First-principles data

At the hybrid DFT (HSE06) level, Zr2BiNaO6 (No. 146) shows a computed max. energy gap near E_F of 4.568 eV and a computed ε(lowest unoccupied) − ε(highest occupied) of 4.568 eV.